formula, space group, system, functional, result, experimental value
Mg₃Pd₂₀Si₆, No. 216, (111) slab, r2SCAN, non-dissociative H₂ adsorption energy with the r2SCAN functional -0.37 eV, -
AlAu, No. 62, -, LDA, E_f -0.46 eV/atom, AlAu (phase not stated): formation enthalpy = -0.401 eV/atom (assumed ordered)
B₃BeNaO₆, No. 20, -, PBEsol, E_f -2.43 eV/atom, -
Mn₄N₅Ti, No. 139, -, r2SCAN, D_calc 6.02 g/cm^3; formation energy with respect to competing phases 12 meV/atom; E_coh per atom 5.00 eV/atom; total density of states (TDOS) at E_F 0.36 per eV per atom, -
N₃₂Zr₃₁, No. 221, -, r2SCAN, rigidity modulus 156 GPa; Young's modulus E 389 GPa, -
2H-S₂W, -, -, r2SCAN, D_calc 7.19 g/cm^3; formation energy with respect to competing phases -907 meV/atom; E_coh per atom 5.53 eV/atom, "density = 7.5 g/cm³ (C7), cohesive energy = 5.71 eV per atom (heats of formation)"
CrMo₂O₁₂Sc₂, No. 42, -, r²SCAN+rVV10, rigidity modulus 26 GPa; Young's modulus E 61 GPa, -
Bi₃IO₄, No. 123, -, HSE06, theoretical min. direct gap 2.75 eV, -
TaIr4Sb, I4/mmm, -, r2SCAN, magnetic moment per atom 0.00 μB/atom, -
FLiMgO, No. 123, (210) slab, r2SCAN, specific surface energy 0.39 J/m2, -
GeMg₅Y, No. 139, -, r2SCAN, bulk elastic modulus 51 GPa, -
F₃H₂NZn₂, No. 4, -, r2SCAN, stabilisation energy of the self-trapped hole relative to the delocalised hole 1.03 eV; STH level depth 2.42 eV, -